Computed values

- cesium strontium vanadium iodide (CsSrVI6) (C2): r2SCAN+U+rVV10 magnitude of ms(V) with SOC 2.02 Bohr magnetons, total spin mag. moment incl. SO coupling 2.01 μB per formula unit
- FrCoFeF6 (Imma): r2SCAN+U magnitude of ms(Co) with SOC 2.61 Bohr magnetons, magnitude of ms(Fe) with SOC 4.07 Bohr magnetons, total spin mag. moment incl. SO coupling 2.00 μB per formula unit
- Rb2U2VSe6 (C2/m): r2SCAN+rVV10 magnitude of ms(U) with SOC 1.97 Bohr magnetons, magnitude of ms(V) with SOC 2.38 Bohr magnetons, total spin mag. moment incl. SO coupling 6.78 μB per formula unit
- sodium uranium telluride (Na4UTe5) (I4/m): r2SCAN+rVV10 magnitude of ms(U) with SOC 1.56 Bohr magnetons
- strontium iron iridium oxide (Sr4Fe3IrO12) (P4/m): r2SCAN+U magnitude of ms(Ir) with SOC 1.04 Bohr magnetons, total spin mag. moment incl. SO coupling 6.83 μB per formula unit
- rubidium gold fluoride (Rb3AuF7) (P4/mbm): DFT (r2SCAN) magnitude of ms(Au) with SOC 0.41 Bohr magnetons
- LaEuIr2B2N2 (P4mm): DFT (r2SCAN) magnitude of ms(Eu) with SOC 6.40 Bohr magnetons, total spin mag. moment incl. SO coupling 6.59 μB per formula unit
- lithium yttrium protactinium selenide (Li4Y3PaSe8) (R-3m): DFT (r2SCAN) magnitude of ms(Pa) with SOC 1.10 Bohr magnetons
- Ti2NbPtN (P4/mmm): DFT (r2SCAN) magnitude of ms(Ti) with SOC 0.23 Bohr magnetons, magnitude of ms(Nb) with SOC 0.17 Bohr magnetons, total spin mag. moment incl. SO coupling 1.08 μB per formula unit
- intermetallic Hf2NbZn3 (P4/mmm): DFT (r2SCAN) magnitude of ms(Nb) with SOC 0.33 Bohr magnetons
- titanium tantalum vanadium carbide (TiTa2VC4) (P2/m): DFT (r2SCAN) magnitude of ms(V) with SOC 0.68 Bohr magnetons
- barium bismuth iridium oxide (Ba2BiIrO6) (P-1): DFT (r2SCAN) magnitude of ms(Ir) with SOC 0.72 Bohr magnetons
- radium strontium manganese oxide (RaSrMn2O6) (P63/mmc): r2SCAN+U magnitude of ms(Mn) with SOC 2.57 Bohr magnetons
- bismuth copper iridium oxide (Bi2CuIrO8) (Cmmm): r2SCAN+U magnitude of ms(Cu) with SOC 0.66 Bohr magnetons, magnitude of ms(Ir) with SOC 0.51 Bohr magnetons, total spin mag. moment incl. SO coupling 1.99 μB per formula unit
- potassium protactinium vanadium sulfide (K3PaV2S6) (C2/m): DFT (r2SCAN) magnitude of ms(V) with SOC 2.30 Bohr magnetons
- thallium silver plutonium telluride (TlAgPuTe3) (Cmcm): r2SCAN+rVV10 magnitude of ms(Pu) with SOC 4.39 Bohr magnetons
- AgPbH2Cl8 (P-1): r2SCAN+rVV10 magnitude of ms(Ag) with SOC 0.38 Bohr magnetons
- hafnium vanadium selenide (HfVSe4) (C2/m): r2SCAN+rVV10 magnitude of ms(V) with SOC 1.39 Bohr magnetons, total spin mag. moment incl. SO coupling 1.18 μB per formula unit
- NiGeSbO6 (P-31c): r2SCAN+U magnitude of ms(Ni) with SOC 1.77 Bohr magnetons
- calcium nickel zinc antimonide (Ca3Ni2Zn2Sb4) (P-3m1): DFT (r2SCAN) magnitude of ms(Ni) with SOC 0.37 Bohr magnetons, total spin mag. moment incl. SO coupling 0.97 μB per formula unit
- Rh2PdSn (I4/mmm): DFT (r2SCAN) magnitude of ms(Rh) with SOC 0.19 Bohr magnetons, magnitude of ms(Pd) with SOC 0.15 Bohr magnetons, total spin mag. moment incl. SO coupling 0.50 μB per formula unit
- Sc2TaFe (P4mm): DFT (r2SCAN) magnitude of ms(Sc) with SOC 0.20 Bohr magnetons, magnitude of ms(Ta) with SOC 0.20 Bohr magnetons, magnitude of ms(Fe) with SOC 1.78 Bohr magnetons, total spin mag. moment incl. SO coupling 1.51 μB per formula unit
- potassium bismuth copper chloride (KBiCuCl6) (C2): r2SCAN+rVV10 magnitude of ms(Cu) with SOC 0.60 Bohr magnetons, total spin mag. moment incl. SO coupling 1.00 μB per formula unit
- Ta6W5Cr (Immm): DFT (r2SCAN) magnitude of ms(Cr) with SOC 2.30 Bohr magnetons